| crystal | symmetry | functional | result |
|---|---|---|---|
| Cu6La5 | Cmmm | r²SCAN | Cu–Cu nearest-neighbor distance 2.45 Å; La–Cu nearest-neighbor distance 3.00 Å |
| Ga2Sr3Ge2 | Immm | r²SCAN | Ga–Ga nearest-neighbor distance 2.44 Å; Ga–Ge nearest-neighbor distance 2.55 Å; Sr–Ga nearest-neighbor distance 3.29 Å |
| Sn4AuPt3Y2 | P-4m2 | r²SCAN | Pt–Sn nearest-neighbor distance 2.56 Å; Au–Sn nearest-neighbor distance 2.69 Å; Y–Sn nearest-neighbor distance 3.36 Å |
| CuRh9Mn2 | P4/mmm | r²SCAN | Mn–Rh nearest-neighbor distance 2.67 Å; Rh–Cu nearest-neighbor distance 2.67 Å; Rh–Rh nearest-neighbor distance 2.67 Å |